Computed values

Within PBEsol on r2SCAN geometries, one impact of a neutral 25 eV H atom on clean Si(100) surface with the p(2×2) buckled-dimer reconstruction (normal incidence, aimed 0.1 Å from the topmost Si atom, impact parameters 0.10 Å to top-layer Si and 1.82 Å to Si lying 1.4 Å below the top, slab temperature 0 K) (remark: not checked against measurements; the pseudopotentials make the closest collision's repulsion too low; one trajectory, not a mean; too near zero to tell its sign) is found to have a lasting energy change (of the relaxed slab and whatever left it, at rest, over the untouched slab and the free projectile) of -0.12 eV.